Computed values

At the r²SCAN level, a ruthenium interstitial (Ru_i) in orthorhombic dinickel silicide in Pnma (remark: not checked against measurements; it pushes an atom of Ni off its site) shows a Ru defect formation energy (reference: elemental bulk Ru) of 3.13 eV. According to optB86b-vdW on r2SCAN geometries, silicon substituting for titanium (Si_Ti) in tetragonal TaTiN2 in I41/amd (atomically ordered alloy) (remark: not checked against measurements) has a defect formation energy of dissolved Si, chemical potentials fixed by bulk Si and bulk Ti of 3.58 eV. According to optB86b-vdW on r2SCAN geometries, Ta on Mo's site in MoC in P-6m2 (remark: not checked against measurements) has a defect formation energy of dissolved Ta, chemical potentials fixed by bulk Ta and bulk Mo of -0.19 eV. According to HSE06 on r2SCAN geometries, an Sb atom inserted into amorphous Si3N4 (q = -1, EF = Eg/2 above the VBM, average of the lowest-energy sites of all cells) (remark: not checked against measurements; a learned potential made the glass; the guest binds to a flaw of the glass in some cells) has an insertion energy relative to an isolated Sb atom of 0.89 eV. According to optB86b-vdW on r2SCAN geometries, a substitutional yttrium impurity (Y_Hf) in hexagonal hafnium in P63/mmc (remark: not checked against measurements) has an Y defect formation energy (reference: elemental bulk Y) of 0.38 eV. At the RPBE on r2SCAN geometries level, manganese substituting for ruthenium (Mn_Ru) in cubic ruthenium monosilicide in Pm-3m (remark: not checked against measurements) shows a defect formation energy of dissolved Mn, chemical potentials fixed by bulk Mn and bulk Ru of 0.46 eV. According to PBEsol on r2SCAN geometries, magnesium substituting for tantalum (Mg_Ta) in hexagonal tantalum nitride in P-6m2 (Δμi ≤ 0 and vacancy E_f ≥ 0 as the only bounds on the rich limits, no limits from other compounds) (remark: not checked against measurements) has a solution energy of Mg under Ta-rich conditions, relative to bulk Mg of 2.48 eV and a solution energy of Mg under N-rich conditions, relative to bulk Mg of -0.19 eV. At the optB86b-vdW on r2SCAN geometries level, zirconium substituting for titanium (Zr_Ti) in hexagonal pentatitanium trisilicide in P63/mcm (most favorable crystallographically distinct site) (remark: not checked against measurements) shows a defect formation energy of dissolved Zr, chemical potentials fixed by bulk Zr and bulk Ti of -0.12 eV. According to r²SCAN, the V_Zr–Cl complex in orthorhombic zirconium disilicide in Cmcm (Cl in a Zr vacancy surrounded by 3 Zr and 7 Si, Si host atoms displaced from ideal sites, vacancy creation included, Cl supplied from Cl2 gas, removed Zr to pure Zr) (remark: not checked against measurements) has a solution energy without ZPE correction of 5.22 eV and a solution energy E_sol including zero-point energy of 5.23 eV. According to PBEsol on r2SCAN geometries, beryllium substituting for silicon (Be_Si) in orthorhombic titanium disilicide in Fddd (remark: not checked against measurements) has a defect formation energy of dissolved Be, chemical potentials fixed by bulk Be and bulk Si of 1.34 eV. At the optB86b-vdW on r2SCAN geometries level, tin substituting for tungsten (Sn_W) in hexagonal tungsten carbide in P-6m2 (Δμi ≤ 0 and vacancy E_f ≥ 0 as the only bounds on the rich limits, no limits from other compounds) (remark: not checked against measurements) shows a solution energy of Sn under W-rich conditions, relative to bulk Sn of 5.91 eV and a solution energy of Sn under C-rich conditions, relative to bulk Sn of 5.42 eV. At the optB86b-vdW on r2SCAN geometries level, sodium substituting for tantalum (Na_Ta) in hexagonal tantalum diboride in P6/mmm (remark: not checked against measurements) shows a defect formation energy of dissolved Na, chemical potentials fixed by bulk Na and bulk Ta of 0.96 eV. According to RPBE on r2SCAN geometries, tantalum substituting for niobium (Ta_Nb) in trigonal diniobium nitride in P-31m (Δμi ≤ 0 and vacancy E_f ≥ 0 as the only bounds on the rich limits, no limits from other compounds) (remark: not checked against measurements) has a solution energy of Ta under Nb-rich conditions, relative to bulk Ta of 0.02 eV and a solution energy of Ta under N-rich conditions, relative to bulk Ta of -1.20 eV. At the PBEsol on r2SCAN geometries level, an iron interstitial (Fe_i) in hexagonal zirconium in P63/mmc (remark: not checked against measurements) shows a Fe defect formation energy (reference: elemental bulk Fe) of 0.80 eV. At the RPBE on r2SCAN geometries level, titanium substituting for hafnium (Ti_Hf) in cubic hafnium carbide in Fm-3m (Δμi ≤ 0 and vacancy E_f ≥ 0 as the only bounds on the rich limits, no limits from other compounds) (remark: not checked against measurements) shows a solution energy of Ti under Hf-rich conditions, relative to bulk Ti of -0.26 eV and a solution energy of Ti under C-rich conditions, relative to bulk Ti of -1.38 eV. At the r²SCAN level, an Pt atom inserted into amorphous Al2O3 (q = +4, EF = Eg/2 above the VBM, average of the lowest-energy sites of all cells) (remark: not checked against measurements; a learned potential made the glass; charge or spin leaves the guest in some cells; an electronic state is unsure) shows a solution energy with respect to elemental bulk Pt of 9.33 eV and an insertion energy relative to an isolated Pt atom of 3.67 eV. According to r²SCAN, an Au atom inserted into amorphous Ti35Al15N50 (atom relaxed after insertion at the largest voids, unweighted mean over sites) (remark: not checked against measurements; a learned potential made the glass; the glass settled further at some sites) has a solution energy with respect to elemental bulk Au of 0.97 eV. According to r2SCAN+rVV10 on r2SCAN geometries, tungsten interstitial in hydrogenated silicon nitride glass (SiN:H), 20 at.% hydrogen (charge state q = 0, lowest-energy site per supercell, averaged over supercells) (remark: not checked against measurements; the glass is a bond-switching model) has a solution energy with respect to elemental bulk W of 2.31 eV and an insertion energy relative to an isolated W atom of -6.05 eV. According to PBEsol on r2SCAN geometries, an Ni atom inserted into amorphous GeO2 (q = +1, EF = Eg/2 above the VBM, average of the lowest-energy sites of all cells) (remark: not checked against measurements; a learned potential made the glass) has a solution energy with respect to elemental bulk Ni of 1.04 eV and an insertion energy relative to an isolated Ni atom of -4.42 eV. According to PBEsol on r2SCAN geometries, rhenium substituting for aluminum (Re_Al) in hexagonal vanadium aluminum carbide in P63/mmc (remark: not checked against measurements) has a defect formation energy of dissolved Re, chemical potentials fixed by bulk Re and bulk Al of 1.06 eV. According to r2SCAN+rVV10 on r2SCAN geometries, one Ir interstitial in carbon-doped oxide (SiCOH) with a methyl-to-Si ratio of 1/3 (q = +1, EF = Eg/2 above the VBM, average of the lowest-energy sites of all cells) (remark: not checked against measurements; the glass is a bond-switching model) has a solution energy with respect to elemental bulk Ir of 4.56 eV and an insertion energy relative to an isolated Ir atom of -3.01 eV. At the r²SCAN level, K on the Ti site in hexagonal TiB2 in No. 191 (rich limits set by the pure elements or spontaneous vacancies, ignoring other compounds) (remark: not checked against measurements; may not be converged with the cell's size) shows a solution energy of K under Ti-rich conditions, relative to bulk K of 9.57 eV and a solution energy of K under B-rich conditions, relative to bulk K of 6.21 eV. At the HSE06 on r2SCAN geometries level, an extra Mo atom in amorphous Ge2As3Se5 (charge +4, Fermi level at mid-gap, mean over cells' lowest sites) (remark: not checked against measurements; a learned potential made the glass; charge or spin leaves the guest in some cells; an electronic state is unsure; the guest binds to a flaw of the glass in some cells) shows an insertion energy relative to an isolated Mo atom of -2.12 eV. According to r²SCAN, hafnium substituting for scandium (Hf_Sc) in cubic AlSc in Pm-3m (Δμi ≤ 0 and vacancy E_f ≥ 0 as the only bounds on the rich limits, no limits from other compounds) (remark: not checked against measurements) has a solution energy of Hf under Sc-rich conditions, relative to bulk Hf of 0.50 eV and a solution energy of Hf under Al-rich conditions, relative to bulk Hf of -0.48 eV.